{"compound": "Cu(hfac)(cod) adsorbed on Al-terminated θ-CuAl2(001) precovered with 13.7 H per nm²", "system": "1.83 nm² cell, cod: 1,5-cyclooctadiene, hfac: hexafluoroacetylacetonate", "method": "rev-vdW-DF2", "remark": "the surface itself rearranges; the layer rearranges into a higher form than its reference, and a lower one may exist; an adsorbed state may be short-lived; it may split as it lands; may include a further rebuilding of the surface", "shortest Cu-Al distance (adsorbate Cu, surface Al) [Å]": 3.00, "shortest O-Al distance (adsorbate O, surface Al) [Å]": 1.76, "shortest C-Al distance (adsorbate C, surface Al) [Å]": 2.13, "r_max(Cu–C), adsorbate-internal bonds [Å]": 2.28, "longest C–C bond in the adsorbed species [Å]": 1.55, "Cu–O bond distance in the adsorbate [Å]": 2.07}